Simulation summary

formula, case, functional, remark, "relaxation energy in charge state 0, from the equilibrium geometry of charge state -1 [eV]", "S (q = 0, from the q = -1 geometry)", "effective phonon energy ħΩ in charge state 0, along the 0/-1 configuration coordinate [meV]", "relaxation energy in charge state -1, from the equilibrium geometry of charge state 0 [eV]", "S (q = -1, from the q = 0 geometry)", "effective phonon energy ħΩ in charge state -1, along the 0/-1 configuration coordinate [meV]"
baddeleyite-type HfO2, "pair made of a C-on-O substitution and a Sn-on-Hf substitution, on the O site with 3 Hf neighbours at a mean 2.08 Å, net spin 2 μB at charge 0 and 1 μB at charge -1, in a metastable form at charge -1", DD-r²SCAN, one charge is never the lowest (negative U); the spin is unsure; such values missed their lab check, 1.07, 28, 32, 1.11, 28, 33